First-principles data

r2SCAN+rVV10 gives the reaction Cr* + 3 F* + 2 Hhfac(g) → Cr vacancy + CrF(hfac)2(g) + 2 HF(g) at a top Cr atom (originally bonded to 5 F) on fivefold site on the (01-12) surface of CrF3 (surface area of 1.27 nm² per cell) (remark: this method missed its lab check on which materials etch; includes a rearrangement of the surface) an overall reaction energy per atom removed of 4.55 eV.
RPBE//r2SCAN+rVV10 gives the reaction Cd* + 2 F* + 2 SiBr4(g) → Cd vacancy + CdBr2(g) + 2 SiFBr3(g) at a top Cd atom (originally bonded to 7 F) on CdF2(111) surface (surface area of 1.50 nm² per cell) (remark: r2SCAN+rVV10 missed its lab check on which materials etch) an overall reaction energy per atom removed of -0.50 eV.
r2SCAN+rVV10 predicts that the reaction Co* + 2 HCl(g) + NH3(g) → Co vacancy holding 2 H + CoCl2(NH3)(g) at a top Co atom (originally bonded to 5 O) on bare CoO(100) (1.42 nm² cell) (remark: not checked against measurements; a structure isn't fully relaxed) has an overall reaction energy per atom removed of -1.14 eV.
HSE06-D3(BJ)//r2SCAN+rVV10 predicts that the reaction Zn* + 2 F* + Al(CH3)3(g) → Zn vacancy + ZnF(CH3)(g) + AlF(CH3)2(g) at a top Zn atom (originally bonded to 5 F) on ZnF2(101) surface (surface area of 1.32 nm² per cell) (remark: r2SCAN+rVV10 missed its lab check on which materials etch) has an overall reaction energy per atom removed of 2.00 eV.
RPBE//r2SCAN+rVV10 predicts that the etch reaction LaCl3(s) + 2 NH3(g) → LaCl(NH2)2(g) + 2 HCl(g) of bulk LaCl3 (P63/m) (remark: only r2SCAN+rVV10 has a lab check's verdict) has an overall reaction energy per atom removed of 4.27 eV.
rev-vdW-DF2//r2SCAN+rVV10 gives the etch reaction Ni(s) + 2 HCl(g) + 2 PMe3(g) → NiCl2(PMe3)2(g) + H2(g) of solid nickel (Fm-3m) (remark: only r2SCAN+rVV10 has a lab check's verdict; another spin state is close in energy) an overall reaction energy per atom removed of -2.04 eV.
r2SCAN+rVV10 gives the reaction Hf* + 4 F* + 2 Al(CH3)3(g) → Hf vacancy + HfF2(CH3)2(g) + 2 AlF(CH3)2(g) at a top Hf atom (originally bonded to 6 F) on HfF4(-111) surface (surface area of 1.78 nm² per cell) (remark: this method missed its lab check on which materials etch) an overall reaction energy per atom removed of 3.32 eV.
HSE06-D3(BJ)//r2SCAN+rVV10 predicts that the etch reaction SnF4(s) + DME(g) → SnF4(DME)(g) (DME = 1,2-dimethoxyethane) of SnF4 (bulk) (I4/mmm) (remark: only r2SCAN+rVV10 has a lab check's verdict) has an overall reaction energy per atom removed of 0.38 eV.
ωB97M-V//r2SCAN+rVV10 predicts that the reaction Y* + 3 F* + 2 Si(CH3)3(OCH3)(g) → Y vacancy + YF(OCH3)2(g) + 2 SiF(CH3)3(g) at a top Y atom (originally bonded to 3 O and 3 F) on fluorinated bixbyite Y2O3(111), with 3.1 F per nm² (1.94 nm² cell) (remark: r2SCAN+rVV10 missed its lab check on which materials etch) has an overall reaction energy per atom removed of 9.10 eV.
ωB97M-V//r2SCAN+rVV10 gives the reaction Al* + 3 F* + Al(CH3)3(g) → Al vacancy + AlF2(CH3)(g) + AlF(CH3)2(g) at a top Al atom (originally bonded to 3 F and 3 O) on fluorine-passivated α-Al2O3(0001) with 10.2 fluorine atoms per nm² (surface: rebuilt, cell area: 1.37 nm²) (remark: r2SCAN+rVV10 missed its lab check on which materials etch; the surface has many rebuilt forms, and lower ones may exist) an overall reaction energy per atom removed of 4.23 eV.
r2SCAN+rVV10 gives the reaction Pd* + 2 Cl* + HBr(g) → Pd vacancy + PdClBr(g) + HCl(g) at a top Pd atom (originally bonded to 4 Cl) on (110) surface of α-PdCl2 (surface area of 1.55 nm² per cell) (remark: this method missed its lab check on which materials etch; another spin state is close in energy) an overall reaction energy per atom removed of 4.96 eV.
RPBE//r2SCAN+rVV10 predicts that the reaction Ga* + 3 F* + 3 HCOOH(g) → Ga vacancy + Ga(HCOO)3(g) + 3 HF(g) at a top Ga atom (originally bonded to 5 F) on glassy GaF3 (surface area of 1.39 nm² per cell) (remark: r2SCAN+rVV10 missed its lab check on which materials etch; one site of one small amorphous model) has an overall reaction energy per atom removed of 1.59 eV.
rev-vdW-DF2//r2SCAN+rVV10 gives the reaction Zr* + 4 F* + 2 NMe3(g) → ZrF4(NMe3)2(g) at the added Zr atom (originally bonded to 6 F) on β-ZrF4(100) slab with one ZrF4 unit added (surface area of 1.54 nm² per cell) (remark: not checked against measurements) an overall reaction energy per atom removed of -0.54 eV.
rev-vdW-DF2//r2SCAN+rVV10 predicts that the reaction Zr* + 4 F* + 4 Hacac(g) → Zr vacancy + Zr(acac)4(g) + 4 HF(g) at a top Zr atom (originally bonded to 6 F; already out on the surface, 6.4 Å from its lattice site) on fluorinated monoclinic ZrO2(-111), with 18.0 F per nm² (in a rebuilt form of the surface, 1.33 nm² cell) (remark: r2SCAN+rVV10 missed its lab check on which materials etch; the surface has many rebuilt forms, and lower ones may exist; the surface is metastable, as it has a lower form) has an overall reaction energy per atom removed of 2.45 eV.
rev-vdW-DF2//r2SCAN+rVV10 predicts that the reaction Mn* + 2 Cl* + 2 H2O(g) → Mn vacancy + Mn(OH)2(g) + 2 HCl(g) at a top Mn atom (originally bonded to 5 Cl) on MnCl2(10-14) surface (surface area of 1.58 nm² per cell) (remark: r2SCAN+rVV10 missed its lab check on which materials etch) has an overall reaction energy per atom removed of 3.90 eV.
HSE06-D3(BJ)//r2SCAN+rVV10 gives the etch reaction MgCl2(s) + 2 CH3COOH(g) → Mg(CH3COO)2(g) + 2 HCl(g) of MgCl2 (bulk) (R-3m) (remark: only r2SCAN+rVV10 has a lab check's verdict) an overall reaction energy per atom removed of 2.36 eV.
HSE06-D3(BJ)//r2SCAN+rVV10 predicts that the reaction Al* + 3 F* + H2O(g) → AlF2(OH)(g) + HF(g) at the added Al atom (originally bonded to 5 F) on α-AlF3(01-12) with an added AlF3 monomer (surface area of 1.92 nm² per cell) (remark: r2SCAN+rVV10 missed its lab check on which materials etch) has an overall reaction energy per atom removed of 3.62 eV.
HSE06-D3(BJ)//r2SCAN+rVV10 predicts that the reaction Hf* + 4 F* + 3 HNMe2(g) → Hf vacancy + HfF(NMe2)3(g) + 3 HF(g) at a top Hf atom (originally bonded to 6 F) on glassy HfOF2 (surface area of 1.39 nm² per cell) (remark: r2SCAN+rVV10 missed its lab check on which materials etch; one site of one small amorphous model) has an overall reaction energy per atom removed of 5.82 eV.
rev-vdW-DF2//r2SCAN+rVV10 gives the reaction Hf* + 4 F* + CO(g) → HfF4(CO)(g) at the added Hf atom (originally bonded to 6 F) on HfF4(100) plus one HfF4 unit (surface area of 1.52 nm² per cell) (remark: not checked against measurements) an overall reaction energy per atom removed of 1.10 eV.
HSE06-D3(BJ)//r2SCAN+rVV10 gives the reaction Pb* + 2 F* + 2 H(Me2amd)(g) → Pb vacancy + Pb(Me2amd)2(g) + 2 HF(g) (Me2amd = N,N'-dimethylacetamidinate) at a top Pb atom (originally bonded to 7 F) on (111)-oriented β-PbF2 surface (surface area of 1.35 nm² per cell) (remark: r2SCAN+rVV10 missed its lab check on which materials etch; may include a rearrangement of the surface; the vacancy's form may be peculiar to r2SCAN+rVV10) an overall reaction energy per atom removed of 3.58 eV.
r2SCAN+rVV10 gives the etch reaction ScF3(s) + 3 C2H6(g) → Sc(C2H5)3(g) + 3 HF(g) of ScF3 (bulk) (Pm-3m) an overall reaction energy per atom removed of 11.75 eV.
ωB97M-V//r2SCAN+rVV10 gives the reaction Sr* + 2 F* + en(g) → Sr vacancy + SrF2(en)(g) (en = ethylenediamine) at a top Sr atom (originally bonded to 7 F) on SrF2(111) (1.29 nm² cell) (remark: not checked against measurements) an overall reaction energy per atom removed of 5.41 eV.
HSE06-D3(BJ)//r2SCAN+rVV10 predicts that the reaction Cu* + Br* + TMEDA(g) → Cu vacancy + CuBr(TMEDA)(g) (TMEDA = tetramethylethylenediamine) at a top Cu atom (originally bonded to 3 Br) on CuBr(110) surface (surface area of 1.78 nm² per cell) (remark: not checked against measurements; the whole slab distorted, so it may not be the real surface) has an overall reaction energy per atom removed of 1.09 eV.
rev-vdW-DF2//r2SCAN+rVV10 predicts that the etch reaction YF3(s) + 3 HBr(g) → YBr3(g) + 3 HF(g) of bulk YF3 (Pnma) (remark: only r2SCAN+rVV10 has a lab check's verdict) has an overall reaction energy per atom removed of 4.33 eV.
rev-vdW-DF2//r2SCAN+rVV10 predicts that the reaction Cu* + Cl* + iPrOH(g) → Cu vacancy + Cu(OiPr)(g) + HCl(g) at a top Cu atom (originally bonded to 3 Cl) on CuCl(110) surface (surface area of 1.60 nm² per cell) (remark: r2SCAN+rVV10 missed its lab check on which materials etch; the whole slab distorted, so it may not be the real surface) has an overall reaction energy per atom removed of 3.71 eV.
rev-vdW-DF2//r2SCAN+rVV10 predicts that the reaction Mg* + 2 F* + CH3COOH(g) → Mg vacancy + MgF(CH3COO)(g) + HF(g) at a top Mg atom (originally bonded to 5 F) on MgF2(110) surface (surface area of 1.58 nm² per cell) (remark: r2SCAN+rVV10 missed its lab check on which materials etch) has an overall reaction energy per atom removed of 5.02 eV.